First-principles data

RPBE run on single Mn atom adsorbed on V(110) (remark: the same calculation in r2SCAN+rVV10 missed its lab check on metal adatoms; functionals disagree on its spin; the slab's magnetism may be an artefact) finished: E_ad, free-atom reference (negative for exothermic adsorption) = -2.983 eV
r2SCAN+rVV10 run on single W adatom on Zr-substituted Ta(110) (Zr in 1/4 of the top layer) (remark: this method missed its lab check on metal adatoms; the slab's magnetism may be an artefact; the added element's arrangement is assumed) finished: E_ad, free-atom reference (negative for exothermic adsorption) = -6.605 eV
PBEsol run on single H adatom on the Hf(0001) surface (remark: not checked against measurements) finished: E_ad, free-atom reference (negative for exothermic adsorption) = -3.491 eV
r2SCAN+rVV10 run on single Ge adatom on the W(100) surface (remark: not checked against measurements; the program warned about an electronic state; the slab's magnetism may be an artefact) finished: E_ad, free-atom reference (negative for exothermic adsorption) = -6.512 eV
PBEsol run on a single Mn adatom on Rh(111) under 3% of biaxial tension (remark: the same calculation in r2SCAN+rVV10 missed its lab check on metal adatoms) finished: E_ad, free-atom reference (negative for exothermic adsorption) = -4.080 eV
PBEsol run on isolated Bi adatom on single-layer WS₂ (remark: the same calculation in r2SCAN+rVV10 missed its lab check on metal adatoms; a closer site of lower spin may have been missed) finished: E_ad, free-atom reference (negative for exothermic adsorption) = -0.229 eV
PBEsol run on individual Na atom on an uncovered AlN(101̄0) substrate (remark: the same calculation in r2SCAN+rVV10 missed its lab check on metal adatoms) finished: E_ad, free-atom reference (negative for exothermic adsorption) = -1.353 eV
r2SCAN+rVV10 run on isolated Pb atom on Cl–Si(111) with one Cl bonded to every outermost Si atom (remark: this method missed its lab check on metal adatoms) finished: E_ad, free-atom reference (negative for exothermic adsorption) = -0.908 eV
PBEsol run on single F adatom on the Pt(100) surface (remark: not checked against measurements) finished: E_ad, free-atom reference (negative for exothermic adsorption) = -3.612 eV
PBEsol run on single Cl adatom on the Cu(110) surface (remark: not checked against measurements) finished: E_ad, free-atom reference (negative for exothermic adsorption) = -3.758 eV
RPBE run on single N adatom on the Re(0001) surface (remark: not checked against measurements) finished: E_ad, free-atom reference (negative for exothermic adsorption) = -6.247 eV
r2SCAN+rVV10 run on single Y atom adsorbed on clean TiN(111) with Ti as the outermost layer (remark: this method missed its lab check on metal adatoms; the program warned about an electronic state; the slab's magnetism may be an artefact) finished: E_ad, free-atom reference (negative for exothermic adsorption) = -4.721 eV
r2SCAN+rVV10 run on isolated Mg atom adsorbed on the basal plane of single-layer 1T-PtSe₂ (remark: this method missed its lab check on metal adatoms) finished: E_ad, free-atom reference (negative for exothermic adsorption) = -0.989 eV
PBEsol run on single Ga adatom on the Au(100) surface (remark: the same calculation in r2SCAN+rVV10 missed its lab check on metal adatoms) finished: E_ad, free-atom reference (negative for exothermic adsorption) = -3.878 eV
PBEsol run on one Rh atom on an otherwise adsorbate-free monoclinic HfO₂(1̄11) slab (remark: the same calculation in r2SCAN+rVV10 missed its lab check on metal adatoms; the adatom is metastable, as it's lower once it enters or rearranges the surface) finished: E_ad, free-atom reference (negative for exothermic adsorption) = -3.504 eV
PBEsol run on a single Cu adatom on two layers of pseudomorphic Mo on Ru(0001) (remark: the same calculation in r2SCAN+rVV10 missed its lab check on metal adatoms; the adatom is partly embedded, or the surface buckles under it; probably depends on the cell's size; the added element's arrangement is assumed) finished: E_ad, free-atom reference (negative for exothermic adsorption) = -3.758 eV